Calculated properties

We ran r2SCAN meta-GGA on a Sc₅Te₄(110) slab [#87] and found that its work function Φ is 3.30 eV.
When an Al₃FeSi₂(010) slab [#60] (spin polarisation off) is calculated with DFT (PBEsol), the work function Φ is 4.40 eV.
We ran r2SCAN meta-GGA on a B₄Ir₄Sr(130) slab [#86] and found that its work function Φ is 4.32 eV.
When a Ni₂PRh(131) slab [#63] (spin polarisation off) is calculated with r2SCAN meta-GGA, the work function Φ is 4.84 eV.